2H-aluminum nitride, point defect Os_Al, charge +2, spin 1/2, about Cs symmetry, nucleus: Al with 4 N at 1.85 to 1.98 Å, 2.99 Å from the atom with the most spin, mean of 2 alike by PBEsol on HSE06 geometries -> ²⁷Al CQ 11.3 MHz, spin density integrated over the atom's Voronoi cell 0.012 electrons
α-alumina [R-3c, #167], point defect Co_i, charge +2, spin 3/2, about Ci symmetry, nucleus: Al with 6 O at 1.83 to 2.01 Å, 3.69 Å from the atom with the most spin, mean of 2 alike by PBEsol on HSE06 geometries (remark: the sign means little, as η is near 1) -> ²⁷Al CQ 2.41 MHz